Calculated properties

With HSE, we obtain for the hafnium–vacancy pair moving on the boron sublattice in c-BN (path: the lowest for long-range travel, charge -2) (remark: not checked against measurements) a lowest eigenvalue of the saddle-point elastic dipole tensor relative to the orientation-averaged ground state (positive for lattice expansion) of -24.9 eV, a ΔP_2 (ΔP_1 ≤ ΔP_2 ≤ ΔP_3), principal values of the saddle-point elastic dipole minus the orientation-averaged ground-state dipole, positive = expansive of 5.7 eV and a maximum eigenvalue of the elastic dipole difference P_saddle − ⟨P_gs⟩, with ⟨ ⟩ the average over orientations (positive = expansive) of 26.6 eV.